Calculated properties

compound, system, method, remark, result
α-cristobalite SiO2(101) slab bearing 4.9 single silanols (≡Si-OH) per square nanometer of surface, "band of the rock of CH3 bonded to N (mixed with the antisymmetric N-C stretch of CH3 bonded to N; bend of OH bonded to Si; the 2nd highest in wavenumber of 3 such; 10 modes per cell) at the reacting site after the step O-SiMe3* + Sn(NMe2)4 → O-Sn(NMe2)3* + SiMe3(NMe2) (earlier: SiMe3(NMe2) binds at O-H and loses NMe2 as HNMe2), simulation cell of 1.6 nm²", r2SCAN+rVV10, not checked against measurements; the product may have lower forms, IR intensity per cell from the dynamic dipole normal to the surface 120 km/mol
"silicon (001) (clean, 2x1 reconstruction)", "band of the umbrella of CH3 bonded to Ge (one mode per cell) at the reacting site after the step GeH3CH3(g) → GeH2CH3* + H* (at the two atoms of one dimer (bare Si and bare Si)), simulation cell of 2.4 nm²", GGA-PBEsol, "not checked against measurements; the product may have lower forms; rough, from few k-points", IR intensity per cell summed over both in-plane directions 1.3 km/mol
clean α-Al2O3(0001) surface, "band of the Si-O stretch of O bonded to three Al and Si (mixed with the symmetric Al-O stretch of O bonded to three Al and Si; one mode per cell) at the reacting site after the step SiMe3Cl → SiMe3* + Cl*, simulation cell of 1.4 nm²", r2SCAN+rVV10, "not checked against measurements; other bonds also changed, which the equation doesn't show; the product may have lower forms", IR intensity per cell from the dynamic dipole normal to the surface 110 km/mol
"hydroxylated m-HfO2(-111) surface (OH coverage: 2.3 nm⁻² terminal, 2.3 nm⁻² bridging)", "band of the O-H stretch of OH bonded to Hf (one mode per cell) at the reacting site before the step O-H* + O-Hf(OH)3* → (O)2Hf(OH)2* + H2O (earlier: HfCl4 binds at O-H and loses Cl as HCl, then H2O replaces the grafted group's Cl with OH, releasing HCl (three times)), simulation cell of 1.3 nm²", r2SCAN+rVV10, not checked against measurements, IR intensity per cell from the dynamic dipole normal to the surface 130 km/mol
Mo(110) (clean), "band of the umbrella of CH3 bonded to C (mixed with the antisymmetric deformation of CH3 bonded to C; the higher in wavenumber of 2 such; one mode per cell) at the reacting site before the step Et* + H* → C2H6 (earlier: C2H6 dissociates at a bond to H), simulation cell of 1.1 nm²", GGA-PBEsol, not checked against measurements, IR intensity per cell from the dynamic dipole normal to the surface 2.8 km/mol
amorphous InGaZnO4 with 6.9 OH per nm², "band of the Mo-O stretch of O bonded to Ga and Mo (the higher in wavenumber of 2 such; one mode per cell) at the reacting site after the step O-MoO2Cl* + H2O → O-MoO2(OH)* + HCl (earlier: MoO2Cl2 binds at O-H and loses Cl as HCl), 1.2 nm² cell", r2SCAN+rVV10, "not checked against measurements; one small patch, and a learned potential made the glass; the product may have lower forms", IR intensity per cell from the dynamic dipole normal to the surface 96 km/mol
β-Si3N4(0001) covered with NH2 (6.0 nm⁻²) and NH (6.0 nm⁻²), "band of the twist of NH2 bonded to two Si (mixed with the Mo-N stretch of N bonded to Mo and Si; one mode per cell) at the reacting site before the step N-MoCl4* + NH3 → N-MoCl3(NH2)* + HCl (earlier: MoCl5 binds at N-H and loses Cl as HCl; one surface proton had also moved), simulation cell of 1.5 nm²", r2SCAN+rVV10, not checked against measurements, IR intensity per cell from the dynamic dipole normal to the surface 51 km/mol